DFT results

## monoclinic HfO₂ (No. 14), S substitutional on O complexed with a C substitutional on O (S_O–C_O), charge -1, spin 1/2, on the O site with 4 Hf at a mean 2.20 Å and the O site with 3 Hf at a mean 2.08 Å, about C1 symmetry, nucleus: Hf with 6 O at 2.09 to 2.21 Å and 1 S at 2.42 Å, 4.55 Å from the atom with the most spin
r2SCAN on HSE06 geometries results
remark: this charge is never the stable one
net spin on the atom (in its Voronoi cell): 0.040 electrons

## 4H-SiC (No. 186), Be substitutional on C (Be_C), 4H polytype, charge +1, spin 3/2, on the quasi-cubic site of C, about C3v symmetry, nucleus: Si with 4 C at 1.87 to 1.89 Å, 4.79 Å from the atom with the most spin, mean of 6 alike
hybrid DFT (HSE06) results
remark: this charge is never the stable one
net spin on the atom (in its Voronoi cell): 0.013 electrons
net s spin on the atom (in its PAW sphere): 0.001 electrons
net p spin on the atom (in its PAW sphere): 0.006 electrons
net d spin on the atom (in its PAW sphere): 0.004 electrons